Computed values

Ga<sub>3</sub>AlP<sub>3</sub>Sb [Amm2], in the Ga<sub>3</sub>AlP<sub>3</sub>As lattice
functional: M08-HX
computed smallest direct gap: 3.103 eV

MgZn<sub>3</sub>Ge<sub>4</sub>As<sub>8</sub> [P1], in the MgZn<sub>3</sub>Si<sub>4</sub>As<sub>8</sub> lattice
functional: DFT (LDA)
computed smallest direct gap: 0.325 eV

ScInN<sub>2</sub> [R3m], -1.5% equibiaxial strain in (0001)
functional: LMBJ
computed smallest direct gap: 2.425 eV

SrCa2NAs [P4/mmm], on the lattice of SrCa2NSb
functional: GLLB-SC
computed smallest direct gap: 1.707 eV

Sr<sub>4</sub>ZrPb<sub>3</sub>O<sub>12</sub> [P-1], +1.6% equibiaxial strain in (010)
functional: HISS
computed smallest direct gap: 2.596 eV

AlBiSe [P2<sub>1</sub>/m], +2.4% [010] uniaxial strain, lateral dimensions fixed
functional: DFT (LDA)
computed smallest direct gap: 0.891 eV

RbKBaSrBr<sub>6</sub> [R3], in the RbKBaSrI<sub>6</sub> lattice
functional: DD-r2SCANH
computed smallest direct gap: 7.445 eV

Ga6P2As3Sb [P3m1], on the lattice of Al6P2As3Sb
functional: HISS
computed smallest direct gap: 0.572 eV

BeO [P6<sub>3</sub>/m]
functional: DFT-HSE06
computed smallest direct gap: 8.340 eV
experimental value: BeO (P63mc): band gap = 10.4 eV

MgLa<sub>2</sub>O<sub>4</sub> [Imma]
functional: DD-RSH-CAM
computed smallest direct gap: 5.719 eV

Sr2PtO4 [Imma]
functional: r2SCAN+rVV10
computed smallest direct gap: 1.526 eV

chalcopyrite ZnSiAs2 [I-42d]
functional: evGW0@PBEsol
computed smallest direct gap: 1.439 eV
experimental value: smallest direct gap = 2.13 eV (chalcopyrite, 298 K)

MgHgS<sub>2</sub> [R-3m]
functional: GW (G0W0 from r2SCAN)
computed smallest direct gap: 3.675 eV

Ga<sub>7</sub>NAs<sub>6</sub> [R3], in the Al<sub>7</sub>NAs<sub>6</sub> lattice
functional: DFT-HSE06
computed smallest direct gap: 1.192 eV

Mg<sub>5</sub>CdZn<sub>2</sub>O<sub>8</sub> [P4/mmm], at a pressure of 10 GPa
functional: DFT-HSE06
computed smallest direct gap: 4.670 eV

Ag<sub>4</sub>S<sub>3</sub>O<sub>3</sub> [P1]
functional: r2SCANh
remark: doubtful
computed smallest direct gap: 0.859 eV

Mg<sub>3</sub>Cd<sub>4</sub>S<sub>5</sub>Se<sub>2</sub> [R3m]
functional: DFT-PBEsol
computed smallest direct gap: 1.472 eV

Ba<sub>4</sub>SbTe<sub>2</sub>I [I4/mmm]
functional: DFT-PBEsol
computed smallest direct gap: 0.529 eV

SrSc<sub>2</sub>O<sub>4</sub> [Ama2], +1% biaxial (010) strain at constant perpendicular cell length
functional: HISS
computed smallest direct gap: 5.784 eV

K2Li4BiSb [Pmm2], -2.25% uniaxial strain along [001], other dimensions held
functional: GLLB-SC
computed smallest direct gap: 1.884 eV

In2TaNbO8 [P2], -1.5% biaxial strain in the (010) plane
functional: N12-SX
computed smallest direct gap: 5.375 eV

AlB<sub>2</sub>As<sub>3</sub> [I-4m2], at a pressure of 5 GPa
functional: DFT-HSE06
computed smallest direct gap: 1.392 eV

SiS [Cmc21], +3% biaxial strain in the (010) plane
functional: HSE06+D3(BJ)
remark: doubtful
computed smallest direct gap: 0.678 eV

Ca<sub>2</sub>Ag<sub>2</sub>SeTeF<sub>2</sub> [P4mm], in the Sr<sub>2</sub>Ag<sub>2</sub>SeTeF<sub>2</sub> lattice
functional: PBE0
computed smallest direct gap: 2.200 eV